DFT-PBEsol gives rubidium hexafluorophosphate (RbPF6) (C2/m) a ρ of 2.968 g cm⁻³, a ⟨dNN⟩ of 1.788 Å, an a-axis length of 8.911 Å, a lattice parameter b of 5.814 Å, a c-axis lattice parameter of 5.933 Å and a lattice parameter β (conventional cell) of 123.0 degrees.

SCAN+rVV10 predicts that KPtO6I (P312) has an electron effective mass of 1.09 m₀.

DFT-r2SCAN predicts that Hf4ScN4 (I4/m) has a cell volume per atom of 12.9 Å^3/atom.

DFT-HSE06 gives HgZnO2 (I-42d) a calculated minimum direct band gap of 0.281 eV.